Simulation summary

Cd$_3$ZnO$_4$ in C2/m, #12, (010) slab, 4.9 Å film by PBE+D3 => E$_{vac}$ − E$_{CBM}$ 4.84 eV
Si (silicon), (001) slab, 4.1 Å film, hydrogen-capped by HSE06 hybrid DFT => E$_{vac}$ − E$_{CBM}$ 3.16 eV
MgZnSe$_2$, (11$\bar{2}$0)-oriented film, about 8 Å thick ({110} on the underlying cubic axes) by PW91 => E$_{vac}$ − E$_{CBM}$ 3.66 eV
YTaO$_4$ (yttrium tantalate) in I$\bar{4}$m2, #119, (100) slab, 4.0 Å film by DFT (PBEsol) => E$_{vac}$ − E$_{CBM}$ 2.72 eV
tetragonal tin monoxide, nanosheet, 1 layer by r²SCAN+rVV10 => E$_{vac}$ − E$_{CBM}$ 2.44 eV; vs measured: SnO (P4/nmm): electron affinity = 3.8 eV (printed film about 4 nm thick, UPS)
ScAgS$_2$ in R3m, #160, (11$\bar{2}$0) slab, 5.5 Å film by DFT (PBE) => E$_{vac}$ − E$_{CBM}$ 4.06 eV
ZnO in F-43m, (110) surface, 8.1 Å film by DFT-LDA => E$_{vac}$ − E$_{CBM}$ 5.06 eV; vs measured: ZnO (P63mc): electron affinity = 4.5 eV
rutile SnO2 in P42/mnm, (001) surface, 8.1 Å film by DFT (PBE) => E$_{vac}$ − E$_{CBM}$ 6.00 eV; vs measured: SnO2 (P42/mnm): electron affinity = 4.45 eV